Calculated properties

hybrid DFT (HSE06) predicts that a zirconium dopant on a hafnium site next to a fluorine dopant on an oxygen site (ZrHf–FO) in Hf1 O2 [Pca2_1] (charge 0, spin 1/2, on the O site with 3 Hf at a mean 2.10 Å, about C1 symmetry, nucleus: Hf with 7 O at 2.04 to 2.26 Å, 3.48 Å from the atom with the most spin) (remark: hardly checked against measurements for such a metal; the electron may be partly the host's own; the isotropic part lacks core polarization) has a smallest-magnitude principal value of the ¹⁷⁷Hf hyperfine tensor of 7.59 MHz, a hafnium-177 hyperfine interaction tensor eigenvalue with the middle absolute value of 8.28 MHz and a ¹⁷⁷Hf A-tensor eigenvalue of largest magnitude of 8.35 MHz.